compound & space group & method & 450 nm reflectance [%] & 550 nm reflectance [%] & 633 nm reflectance [%] & 650 nm reflectance [%] \\
\hline
monoclinic Al2Ga8Ag3 & C2/m, #12 & r2SCAN & 78 & 77 & 78 & 78 \\